{"formula": "α-cristobalite SiO2(101) with 4.9 single silanols per nm²", "case": "band of the Hf-N stretch of N bonded to two C and Hf (mixed with the rock of CH3 bonded to C; one mode per cell) at the reacting site before the step O-Hf(NEtMe)(OH)2* + H2O → O-Hf(OH)3* + HNEtMe (earlier: Hf(NEtMe)4 binds at O-H and loses NEtMe as HNEtMe, then H2O replaces the grafted group's NEtMe with OH, releasing HNEtMe (twice)), 1.6 nm² cell", "xc": "r²SCAN+rVV10", "remark": "less sure, as it couples to atoms that were held", "proportion of the band due to the named motion [%]": 31}